1. InGaZnO4 in the amorphous phase, In atom (bonded to 5 O; 3.97 Å from the defect) at interstitial H (charge -1; as a hydroxyl; nearest metals Ga at 2.4 Å, Ga at 2.4 Å, Zn at 2.6 Å, Zn at 3.1 Å and Zn at 3.1 Å): r²SCAN (remark: such values missed their lab check, which had only other elements; a learned potential made the glass; metals trap two of the electrons, and in HSE06 such forms are almost never as stable as charge +1; includes a lasting rearrangement of the glass) quadrupole coupling C_Q of ¹¹⁵In 162 MHz, field-gradient asymmetry η 0.09